First-principles data

HSE06 ΔSCF on r2SCAN geometries predicts that a Pt-on-Al substitution (Pt_{Al}) in α-alumina (charge -3, atom: Pt with 3 O at 1.96 to 2.37 Å and 1 Al at 2.42 Å, part of the defect) (remark: such values missed their lab check, which had only other elements) has a ΔE_B(Pt 4f) relative to Pt_Al (q = +1) of -8.58 eV.
r2SCAN ΔSCF predicts that a Pt atom (bonded to 12 Pt at 2.73 to 2.85 Å; 4.5 Å into the electrode from the electrode's outer plane) in a stack of amorphous SiO2 film between (111)-oriented platinum electrodes (remark: atoms' shifts narrowly missed their lab check; one small model of the interface; the stack has a lower, rebuilt form) has a ΔBE (Pt 4f, vs. electrode-interior mean) of 0.00 eV.
LAK ΔSCF on r2SCAN geometries gives a Pt atom (bonded to 9 Pt at 2.70 to 2.84 Å and 2 Al at 2.83 to 2.96 Å; in the electrode's outer plane) in a stack of amorphous Al2O3 film between (111)-oriented platinum electrodes (remark: atoms' shifts narrowly missed their lab check; one small model of the interface) a ΔBE (Pt 4f, vs. electrode-interior mean) of 0.01 eV.
r2SCAN ΔSCF gives a Pt atom (bonded to 9 Pt at 2.72 to 2.85 Å; in the electrode's outer plane) in a stack of amorphous HfO2 film between (111)-oriented platinum electrodes (remark: atoms' shifts narrowly missed their lab check; one small model of the interface; the stack has a lower, rebuilt form) a ΔBE (Pt 4f, vs. electrode-interior mean) of -0.20 eV.